Simulation summary

r²SCAN predicts that tetragonal Hf2VZn [P4/mmm, tetragonal] has an average Bader charge of Hf of 0.82 e, an average Bader charge of V of -0.51 e and an average Bader charge of Zn of -1.14 e. r2SCAN+rVV10 predicts that rhombohedral Y8InSb3Te4 [R-3m, rhombohedral] has an average Bader charge of Y of 1.69 e, an average Bader charge of In of -2.04 e, an average Bader charge of Sb of -1.85 e and an average Bader charge of Te of -1.48 e. r²SCAN gives tetragonal TaMn2Fe5 [I4/mmm, tetragonal] an average Bader charge of Ta of 0.86 e, an average Bader charge of Mn of 0.17 e and an average Bader charge of Fe of -0.24 e. r²SCAN gives orthorhombic BaCu2Se2 an average Bader charge of Ba of 1.39 e, an average Bader charge of Cu of 0.31 e and an average Bader charge of Se of -1.01 e. r²SCAN predicts that hexagonal YbCuBi [P6_3mc, hexagonal] has an average Bader charge of Yb of 1.33 e, an average Bader charge of Cu of -0.34 e and an average Bader charge of Bi of -0.99 e. r²SCAN gives tetragonal ZrPtAu [I4mm, tetragonal] an average Bader charge of Zr of 1.89 e, an average Bader charge of Pt of -1.08 e and an average Bader charge of Au of -0.81 e. r²SCAN predicts that tetragonal LaSc3Ag4 [P4/mmm, tetragonal] has an average Bader charge of La of 1.31 e, an average Bader charge of Sc of 1.50 e and an average Bader charge of Ag of -1.45 e. r²SCAN gives YAu2Zn6 [P4/mmm] an average Bader charge of Y of 1.86 e, an average Bader charge of Au of -1.21 e and an average Bader charge of Zn of 0.09 e.